Mn6GaGe (space group P-6m2, No. 187), Ni on the Mn site (site 2 of 2), 1/18 substitution; SevenNet-0 (machine-learned potential); substitution energy -0.37 eV
Li4CuNBr2 (space group Immm, No. 71); HISS; calculated widest gap near the Fermi level 2.882 eV; calculated gap between filled and empty levels 2.882 eV
Nb5Se4 (space group I4/m, No. 87); r²SCAN+D3(BJ)-ATM; density of states within about 0.4 eV of the Fermi level 0.515 states/eV per atom
YV2Al4 (space group I4/mmm, No. 139), neutral vacant vanadium site, 28-atom cell, μi = μi(pure element); SevenNet-0 (machine-learned potential); defect formation energy 1.28 eV
ordered ZrPtSe3.5Te0.5 (space group P3m1, No. 156); r²SCAN+D3(BJ); lattice constant a 3.790 Å; lattice constant c 23.08 Å
Cu2LaSbO2SSe (space group Imm2); SevenNet-l3i5+D3(BJ) (machine-learned potential); volume 16.2 Å³ per atom
lithium monophosphide (space group P2_1/c, No. 14), Te on the P site (4-fold site), 1/32 substitution; r²SCAN+D3(BJ); calculated widest gap near the Fermi level 0.453 eV; calculated gap between filled and empty levels 0.453 eV
Ca2LaInSe4 (space group P2/m, No. 10); MACE-MPA-0+D3(BJ) (machine-learned potential); volume 27.6 Å³ per atom
ordered ZnIn2Se2.5S1.5 (space group Pm, No. 6); MACE-MPA-0+D3(BJ) (machine-learned potential); shear modulus (Hill average) 8.49 GPa; Young's modulus (Hill average) 23.45 GPa; highest zone-centre vibration of the computed cell 337.7 cm⁻¹; energy of mixing from ZnIn2S4 and ZnIn2Se4 in the R3m structure 5.107 meV/atom; Poisson's ratio (Hill average) 0.380
ordered Na0.75Li0.25RuO2 (space group C2/m, No. 12); PBEsol+DMFT; largest lasting moment of a d shell in the paramagnet 0.512 μB; largest instantaneous moment of a d shell 1.488 μB; mass enhancement of the quasiparticles 1.556
Sc2InAl2N5 (space group Imm2), (010) surface, 4.4 Å film; r²SCAN+D3(BJ)-ATM; electron affinity 2.15 eV
Sc3SiS2 (space group C2/m); HSE06; density of states within about 0.4 eV of the Fermi level 0.249 states/eV per atom